Task: estimate the r²SCAN+rVV10 result for VSbF8 [P-1].
Answer: ΔH_f -2.80 eV per atom

Task: estimate the r2SCAN result for hexaiododisilane [R-3].
Answer: ΔH_f -0.42 eV per atom

Task: estimate the r2SCAN result for the niobium vanadium germanide Nb3V2Ge [P4_2/mmc].
Answer: ΔH_f -0.19 eV per atom

Task: estimate the r²SCAN+U result for the manganese iron ruthenium oxide Mn2FeRuO6 [R3].
Answer: ΔH_f -1.68 eV per atom

Q: What does r²SCAN+rVV10 give for TeSO [P2_1]?
A: The ΔH_f is -0.45 eV per atom.

Task: estimate the r²SCAN+rVV10 result for InSiPS2 [P2_1/c].
Answer: ΔH_f -0.55 eV per atom

Q: What does r²SCAN+rVV10 give for PmP2O6Br [P-1]?
A: The ΔH_f is -2.65 eV per atom.

Task: estimate the r2SCAN result for the lanthanum copper indium oxide LaCu2InO5 [P1].
Answer: ΔH_f -1.85 eV per atom

Task: estimate the r2SCAN result for the iridium oxide Ir3O5 [Pmma].
Answer: ΔH_f -0.81 eV per atom

Task: estimate the r2SCAN result for the barium vanadium selenide BaVSe4 [P-1].
Answer: ΔH_f -1.24 eV per atom

Q: What does r²SCAN+U give for NiSi2O5 [Pbcn]?
A: The ΔH_f is -2.61 eV per atom.

Q: What does r²SCAN+rVV10 give for Al3SbO6 [P-3]?
A: The ΔH_f is -2.88 eV per atom.